1. monoclinic gallium(III) oxide, Ga-site Ge paired with Ga-site Ca, charge +1, spin 1/2, on the Ga site with 4 O at a mean 1.84 Å and the Ga site with 6 O at a mean 2.00 Å, about C1 symmetry, nucleus: Ga with 4 O at 1.81 to 1.91 Å, 1.91 Å from the atom with the most spin: HSE06 hybrid DFT (remark: the isotropic part lacks core polarization) isotropic hf interaction constant a of ⁶⁹Ga -73.7 MHz, axial hyperfine coupling constant b of ⁶⁹Ga (with A∥ = a + 2b) 1.86 MHz
2. tin adatom on rhenium (0001): transition-state theory on r2SCAN+rVV10 (remark: this method missed its lab check on barriers; only a scale, as the barrier is under 3 kT) single-path hopping rate in the most favorable direction at 400 °C 1.5e+11 s⁻¹
3. Al3 Ru2 (I4/mmm, no. 139), vacancy-mediated migration of vanadium, on the Ru sublattice, in a pair with one Ru vacancy: PBEsol on r2SCAN geometries (remark: not checked against measurements; an upper bound; activation energies built on it missed their lab check) migration barrier within the (001) plane 3.31 eV, upper bound on the migration barrier for three-dimensional diffusion 6.50 eV, peak energy of the highest impurity–vacancy exchange step, measured from the most strongly bound impurity–vacancy pair 2.85 eV
4. β-silicon nitride, Si-site Hf paired with Si-site C, spin-polarized, total moment 0 μB at charge state 0 and 1 μB at charge state -1: DD-r2SCAN (remark: such barriers missed their lab check, and real ones can be far lower) Marcus activation energy for electron capture by the defect in charge state 0 1.08 eV, classical hole capture barrier at charge -1 from the configuration coordinate diagram 1.56 eV, activation barrier for capture of a hole at charge -1, Marcus model 2.28 eV